Calculated properties

Q: What does r2SCAN+rVV10 on rescaled PBEsol geometries give for cleavage along a (0001) plane doped with Be at Co sites in Co [P6_3/mmc] (4.78 Be atoms/nm² (1 per 4 primitive surface cells), charge-neutral supercell, cleaved between atomic layers 1.98 Å apart) (remark: not checked against measurements)?
A: The change in the rigid work of separation per Be atom (from the pure crystal's) is -0.25 eV, the peak traction (in rigid separation, estimated at PBEsol's peak opening) is 35.4 GPa and the relative change in the peak traction (from the pure crystal's, estimated at PBEsol's peak opening) is -4.0 %.